First-principles data

crystal	theory	remark	bond dissociation energy at 0 K [eV]
the gas-phase dissociation RuH2(CO)3 → RuH(CO)3 + H	r²SCAN-D4//ωB97X-D3(BJ)	not checked against measurements	2.91
IrF3(OH) → IrF3 + OH (gas phase)	B2GP-PLYP-D3(BJ)//ωB97X-D3(BJ)	not checked against measurements	3.25